Calculated properties

We ran r²SCAN on a complex of substitutional fluorine on the nitrogen site and substitutional zinc on the gallium site (F_N–Zn_Ga) in gallium(III) nitride (charge +1, Cs symmetry, atom: the defect's F, with 3 Ga and 1 Zn as neighbours) and found that its Einstein frequency along the stiffest axis (all other atoms fixed) is 272 1/cm, its Einstein wavenumber along the intermediate principal axis (all other atoms fixed) is 254 1/cm and its Einstein wavenumber along the softest principal axis (all other atoms fixed) is 231 1/cm. We ran r²SCAN on a complex of an oxygen interstitial and an oxygen interstitial (Oᵢ–Oᵢ) in ordered Hf₀.₅Zr₀.₅O₂ in Pc (polar orthorhombic phase, Hf and Zr in alternate (001) planes, charge +2, at a 3-fold site of O, C1 symmetry, atom: the O with the 2nd shortest nearest-neighbour distance of the defect's 3, with 1 O, 1 Hf and 1 Zr as neighbours) (remark: the structure may be metastable in r2SCAN) and found that its Einstein frequency along the stiffest axis (all other atoms fixed) is 685 1/cm, its Einstein wavenumber along the intermediate principal axis (all other atoms fixed) is 660 1/cm and its Einstein wavenumber along the softest principal axis (all other atoms fixed) is 313 1/cm. We ran RPBE at r2SCAN's lattice on a complex of substitutional carbon on the nitrogen site and substitutional sulfur on the nitrogen site (C_N–S_N) in aluminium nitride (charge 0, Cs symmetry, atom: the defect's C, with 4 Al as neighbours) and found that its Einstein frequency along the stiffest axis (all other atoms fixed) is 776 1/cm. We ran PBEsol at r2SCAN's lattice on a complex of substitutional fluorine on the carbon site and substitutional vanadium on the silicon site in 4H-carborundum (4H polytype, charge -1, Cs symmetry, atom: the defect's F, with 1 Si and 1 V as neighbours) and found that its Einstein frequency along the stiffest axis (all other atoms fixed) is 694 1/cm. When a complex of substitutional silicon on the boron site and a boron vacancy (Si_B–V_B) in c-boron nitride (charge 0, Cs symmetry, atom: the defect's Si, with 4 N as neighbours) is calculated with PBEsol at r2SCAN's lattice, the Einstein frequency along the stiffest axis (all other atoms fixed) is 705 1/cm. We ran r²SCAN on substitutional phosphorus on the silicon site (P_Si) in sinoite (disilicon dinitride oxide) (charge -1, C1 symmetry, atom: the defect's P, with 1 O and 2 N as neighbours) and found that its Einstein frequency along the stiffest axis (all other atoms fixed) is 595 1/cm, its Einstein wavenumber along the intermediate principal axis (all other atoms fixed) is 428 1/cm and its Einstein wavenumber along the softest principal axis (all other atoms fixed) is 413 1/cm. We ran r²SCAN on a complex of substitutional carbon on the oxygen site and interstitial hydrogen (C_O–Hᵢ) in ferroelectric orthorhombic hafnium dioxide (charge +1, at a 3-fold site of O, C1 symmetry, atom: the defect's C, with 1 H, 1 O and 2 Hf as neighbours) and found that its Einstein frequency along the stiffest axis (all other atoms fixed) is 956 1/cm, its Einstein wavenumber along the intermediate principal axis (all other atoms fixed) is 787 1/cm and its Einstein wavenumber along the softest principal axis (all other atoms fixed) is 546 1/cm. We ran r²SCAN on a complex of substitutional gallium on the aluminum site and interstitial hydrogen (Ga_Al–Hᵢ) in theta-aluminium oxide (charge -1, C1 symmetry, atom: the defect's H, with 2 Al as neighbours) and found that its Einstein frequency along the stiffest axis (all other atoms fixed) is 2050 1/cm, its Einstein wavenumber along the intermediate principal axis (all other atoms fixed) is 1793 1/cm and its Einstein wavenumber along the softest principal axis (all other atoms fixed) is 1205 1/cm. When a complex of substitutional beryllium on the indium site and phosphorus on the indium site (Be_In–P_In) in indium(III) phosphide (charge +1, Cs symmetry, atom: the defect's Be, with 4 P as neighbours) is calculated with r²SCAN (remark: further local modes may be missing; the cell may be too small), the Einstein frequency along the stiffest axis (all other atoms fixed) is 472 1/cm, the Einstein wavenumber along the intermediate principal axis (all other atoms fixed) is 427 1/cm and the Einstein wavenumber along the softest principal axis (all other atoms fixed) is 261 1/cm. When P on O's site in β-Ga2O3 in C2/m (charge -1, at a 3-fold site of O, Cs symmetry, atom: the defect's P, with 5 Ga as neighbours) is calculated with PBEsol at r2SCAN's lattice, the Einstein frequency along the stiffest axis (all other atoms fixed) is 456 1/cm. When a sulfur-vacancy complex (S_Ge–V_Ge) in germanium (at the measured lattice, charge -2, C3v symmetry, atom: the defect's S, with 3 Ge as neighbours) is calculated with PBEsol, the Einstein frequency along the stiffest axis (all other atoms fixed, 64-site supercell, single k-point) is 229 1/cm. When Al on La's site next to N on O's site in hexagonal La2O3 in P-3m1 (charge +2, at a 4-fold site of O, C1 symmetry, atom: the defect's Al, with 3 O and 1 N as neighbours) is calculated with r²SCAN, the Einstein frequency along the stiffest axis (all other atoms fixed) is 545 1/cm, the Einstein wavenumber along the intermediate principal axis (all other atoms fixed) is 476 1/cm and the Einstein wavenumber along the softest principal axis (all other atoms fixed) is 441 1/cm. We ran PBEsol at r2SCAN's lattice on a complex of substitutional silver on the cadmium site and substitutional chlorine on the tellurium site (Ag_Cd–Cl_Te) in cadmium(II) telluride (charge 0, C3v symmetry, atom: the defect's Cl, with 3 Cd as neighbours) and found that its Einstein frequency along the stiffest axis (all other atoms fixed, 64-site supercell, single k-point) is 129 1/cm. When a complex of a beryllium vacancy and interstitial hydrogen (V_Be–Hᵢ) in wurtzite beryllia (charge -1, Cs symmetry, atom: the defect's H, with 1 O as neighbours) is calculated with r²SCAN, the Einstein frequency along the stiffest axis (all other atoms fixed) is 3137 1/cm, the Einstein wavenumber along the intermediate principal axis (all other atoms fixed) is 998 1/cm and the Einstein wavenumber along the softest principal axis (all other atoms fixed) is 967 1/cm.